DFT results

| Crystal | Symmetry | Case | Theory | Ionization potential [eV] | experimental value |
|---|---|---|---|---|---|
| antiferroelectric lead zirconate | - | (001) surface plane, terminated by O over O and 2 Zr, from the bulk band edges | r²SCAN | 5.30 | - |
| Cs2CuF6 | I4/mmm | (101) surface, ending in Cs over 3 F, from the bulk band edges | r²SCAN | 7.26 | - |
| 9R-barium manganite | - | (101̄1) surface plane, terminated by Ba over O, from the bulk band edges | r2SCAN+U | 5.05 | - |
| tetragonal Lu₂Ba₃O₆ | I4/mmm, no. 139 | (001) surface plane, terminated by O over Ba, from the bulk band edges | HSE06 | 5.17 | - |
| Ca6SnO8 | Fm-3m | (100) surface, ending in Ca2SnO4 over O, from the bulk band edges | HSE06 | 5.88 | - |
| orthorhombic Sn₂ZnO₅ | Cmcm, no. 63 | (100) surface plane, terminated by Sn2ZnO5 over Sn2ZnO5, from the bulk band edges | HSE06 | 7.07 | - |
| ZnB3O4(OH)3 | P21/c | (100) surface, ending in O over BH, from the bulk band edges | r²SCAN | 7.98 | - |
| hexagonal zinc telluride | P6₃mc, no. 186 | (101̄0) surface plane, terminated by ZnTe over ZnTe, from the bulk band edges | HSE06 | 5.61 | ZnTe (phase not stated): ionisation energy = 5.76 eV (photothreshold) |
| rhombohedral SrB₂S₄ | R3̄, no. 148 | (0001) surface plane, terminated by Sr over 3 S, from the bulk band edges | HSE06 | 7.72 | - |
| orthorhombic CrMnCuO₄ | Imma, no. 74 | (110) surface plane, terminated by MnCrO₂ over 2 O, from the bulk band edges | HSE06 | 5.54 | - |
| tetragonal KReO₄ (potassium perrhenate) | I4₁/a, no. 88 | (101) surface plane, terminated by K over O, from the bulk band edges | r²SCAN | 6.97 | - |
| epsilon-indium sulfide | - | (0001) surface plane, terminated by In over 3 S, from the bulk band edges | r²SCAN | 6.89 | - |